1. C18H24Cl2N4O2 in P-1: r²SCAN+rVV10 mean Bader basin volume (C) 9.3 Å³, mean Bader basin volume (H) 5.0 Å³, mean Bader basin volume (O) 17.7 Å³, mean Bader basin volume (N) 13.2 Å³, mean Bader basin volume (Cl) 34.9 Å³
2. Mg₃Rh in P6₃/mmc: r2SCAN mean Bader basin volume (Mg) 7.5 Å³, mean Bader basin volume (Rh) 51.8 Å³
3. Mg₃ZnGa₁₂ in P4/mmm: r2SCAN mean Bader basin volume (Mg) 6.3 Å³, mean Bader basin volume (Zn) 15.3 Å³, mean Bader basin volume (Ga) 20.6 Å³
4. Ba₄BiTe₂Br in I4/mmm: r²SCAN+rVV10 mean Bader basin volume (Ba) 30.6 Å³, mean Bader basin volume (Bi) 62.1 Å³, mean Bader basin volume (Te) 56.6 Å³, mean Bader basin volume (Br) 44.4 Å³
5. Y₅Pd₂Ag in I4/mcm: r2SCAN mean Bader basin volume (Y) 19.5 Å³, mean Bader basin volume (Pd) 32.3 Å³, mean Bader basin volume (Ag) 39.7 Å³
6. Cs₂PbPdCl₆ in Fm-3m: r²SCAN+rVV10 mean Bader basin volume (Cs) 38.1 Å³, mean Bader basin volume (Pb) 22.1 Å³, mean Bader basin volume (Pd) 15.4 Å³, mean Bader basin volume (Cl) 30.5 Å³
7. Hf3Ti3NiSb2 in P-62m: r2SCAN mean Bader basin volume (Hf) 17.2 Å³, mean Bader basin volume (Ti) 13.7 Å³, mean Bader basin volume (Ni) 20.9 Å³, mean Bader basin volume (Sb) 29.7 Å³
8. CrRh4CuGa2 in P4/mmm: r2SCAN mean Bader basin volume (Cr) 9.5 Å³, mean Bader basin volume (Rh) 16.1 Å³, mean Bader basin volume (Cu) 10.5 Å³, mean Bader basin volume (Ga) 10.9 Å³
9. triclinic NdBO₃: r2SCAN mean Bader basin volume (Nd) 16.0 Å³, mean Bader basin volume (B) 1.6 Å³, mean Bader basin volume (O) 14.5 Å³
10. HfPd₃ in R-3m: r2SCAN mean Bader basin volume (Hf) 12.5 Å³, mean Bader basin volume (Pd) 16.9 Å³
11. Ba₂OSe in I-42d: r²SCAN+rVV10 mean Bader basin volume (Ba) 28.3 Å³, mean Bader basin volume (O) 19.2 Å³, mean Bader basin volume (Se) 42.4 Å³
12. YbCrSb₃ in Pbcm: r2SCAN mean Bader basin volume (Yb) 17.1 Å³, mean Bader basin volume (Cr) 13.2 Å³, mean Bader basin volume (Sb) 30.6 Å³
13. AuSn₅Te₄ in I4/mmm: r²SCAN+rVV10 mean Bader basin volume (Au) 29.4 Å³, mean Bader basin volume (Sn) 24.6 Å³, mean Bader basin volume (Te) 35.4 Å³
14. YCu₉In₂ in R-3m: r2SCAN mean Bader basin volume (Y) 14.8 Å³, mean Bader basin volume (Cu) 13.5 Å³, mean Bader basin volume (In) 18.6 Å³
15. RbAuI₃ in C2/m: r²SCAN+rVV10 mean Bader basin volume (Rb) 31.1 Å³, mean Bader basin volume (Au) 24.1 Å³, mean Bader basin volume (I) 47.0 Å³
16. Ag2ScTe3 in P21/m: r²SCAN+rVV10 mean Bader basin volume (Ag) 21.0 Å³, mean Bader basin volume (Sc) 11.7 Å³, mean Bader basin volume (Te) 37.9 Å³
17. Ba(NH3)2Br2 in R-3m: r²SCAN+rVV10 mean Bader basin volume (Ba) 27.2 Å³, mean Bader basin volume (N) 16.8 Å³, mean Bader basin volume (H) 3.6 Å³, mean Bader basin volume (Br) 36.7 Å³
18. PaOBr2 in R3m: r²SCAN+rVV10 mean Bader basin volume (Pa) 18.0 Å³, mean Bader basin volume (O) 11.0 Å³, mean Bader basin volume (Br) 32.8 Å³
19. C₄H₁₄CdCl₂N₂O₅S in P2₁: r²SCAN+rVV10 mean Bader basin volume (Cl) 30.8 Å³
20. Na2O2 in P-62m: r2SCAN mean Bader basin volume (Na) 8.3 Å³, mean Bader basin volume (O) 16.0 Å³
21. La₃Co₇Pt₂ in R-3m: r2SCAN mean Bader basin volume (La) 20.1 Å³, mean Bader basin volume (Co) 14.8 Å³, mean Bader basin volume (Pt) 19.1 Å³
22. Ca₁₁ZnSb₉ in Iba2: r²SCAN+rVV10 mean Bader basin volume (Ca) 15.3 Å³, mean Bader basin volume (Zn) 19.3 Å³, mean Bader basin volume (Sb) 46.5 Å³
23. Ta₂RhPd in I4/mmm: r2SCAN mean Bader basin volume (Ta) 14.2 Å³, mean Bader basin volume (Rh) 17.6 Å³, mean Bader basin volume (Pd) 17.1 Å³
24. MnInO3 in P63cm: r²SCAN+U mean Bader basin volume (Mn) 8.9 Å³, mean Bader basin volume (In) 11.4 Å³, mean Bader basin volume (O) 12.5 Å³